Computed values

With DFT (PBEsol), we obtain for a Ge-for-Si substitution (GeSi) in Ni2 Si2 U1 in Fmmm, orthorhombic (on 1 of 12 sublattice sites) a substitution energy of 0.54 eV.
Calculations on Sb substituting for Po in Fr5CuO2Po in P4/mmm (1 in 4) with DFT (PBEsol) yield a substitution energy of 1.75 eV.